First-principles data

formula	symmetry	functional	mixing enthalpy with respect to P312 RbCdIrCl$_6$ and P312 KCdIrCl$_6$ [meV per atom]
ordered K$_{0.5}$Rb$_{0.5}$CdIrCl$_6$	#5	DFT (PBEsol)	1.113